Computed values

Within GGA-PBE, CuGaTi₂O₆ (space group R3) (-0.8% uniaxial strain along [1-100]) is found to have an average volume per atom of 10.5 Å^3/atom. Within HSE06, a 2D sheet of SnSe (+4.5% biaxial strain in its plane) is found to have a valence band maximum below the vacuum level of 5.01 eV. Mg₆ZnS₇ (space group R3̄m) (-2% uniaxial strain along [0001]) was studied in r2SCAN+D3(BJ), where its harmonic average of the effective mass of holes over crystal directions equals 0.553 mₑ. Within GGA-PBE, CdZnTe₂ (space group P3m1) (remark: doubtful) is found to have a static dielectric constant of 12.3. Within RPBE, Pd₄Ni₄Ge₃Si₅ (space group Pm) (remark: doubtful: it includes the strain energy of another functional's geometry) is found to have a formation enthalpy of -0.39 eV per atom. GeSi₂O₆ (space group C2) was studied in RPBE (remark: doubtful: it includes the strain energy of another functional's geometry), where its formation enthalpy equals -2.11 eV per atom. BaAu₂PbO₄ (space group C2/m) (+0.75% biaxial strain in the (001) plane) was studied in GGA-PBE, where its distance from Ba to its farthest first-shell neighbor equals 2.781 Å and its lattice strain Δd/d0 of the (001) planes equals -0.769 %. NiAg (space group R3̄m) (on the lattice of NiCu) was studied in GGA-PBEsol, where its average nearest-neighbor distance equals 2.477 Å and its Ag-site bond length averaged over the 12 nearest neighbours equals 2.483 Å.